First-principles data

## Ga6AlAs6Sb [R3m], V(Ga)[0] (site 6 of 6), 42-atom supercell, elemental reference states
HSE06 results
remark: doubtful: it includes the strain energy of another functional's geometry
ΔE_f: 2.64 eV

## Sc3Ga [Pm-3m], C(i)[0], supercell of 32 atoms, under scandium-rich conditions
AM05 results
remark: doubtful: it includes the strain energy of another functional's geometry
ΔE_f: -1.95 eV

## Tl4ZrTe4 [C2/m], V(Tl)[0] (5-fold site), 27-atom supercell, elemental reference states
HSE06 results
remark: doubtful: it includes the strain energy of another functional's geometry
ΔE_f: 1.17 eV

## RuFeIr4 [Pmmm], V(Ru)[0], 36-atom supercell, elemental reference states
HSE06 results
remark: doubtful: it includes the strain energy of another functional's geometry
ΔE_f: 2.50 eV

## U4Re7Si6 [Im-3m], V(U)[0], 34-atom supercell, elemental reference states
PBEsol+SOC results
remark: doubtful: it includes the strain energy of another functional's geometry
ΔE_f: 4.18 eV

## Nb6Mn5Ru [Immm], V(Nb)[0] (next to 7 Mn, 6 Nb and 1 Ru), 24-atom supercell, elemental reference states
HSE06 results
remark: doubtful: it includes the strain energy of another functional's geometry
ΔE_f: 4.37 eV

## YNiCu [Pmma], V(Ni)[0], 24-atom supercell, elemental reference states
PBEsol results
ΔE_f: 0.94 eV

## TaIrAl [P-62m], neutral Al-on-Ta antisite, 27-atom cell, from the pure elements
HSE06 results
remark: doubtful: it includes the strain energy of another functional's geometry
ΔE_f: -0.10 eV

## Nb14ZnSn [P4/mmm], neutral Nb vacancy (site 5 of 5), 32-atom cell, from the pure elements
optPBE-vdW results
remark: doubtful: it includes the strain energy of another functional's geometry
ΔE_f: 2.14 eV

## LiCNS [Pnma], C(S)[0], 32-atom supercell, elemental reference states
PBEsol results
ΔE_f: 4.72 eV

## InTe [C2/m], neutral Te-on-In antisite (site 3 of 3), 36-atom cell, In-rich
HSE06+D3(BJ) results
remark: doubtful: it includes the strain energy of another functional's geometry
ΔE_f: 3.00 eV

## W3Mo2S10, neutral S vacancy (site 4 of 5) in a sheet, 30-atom cell, from the pure elements
PBEsol results
ΔE_f: 3.10 eV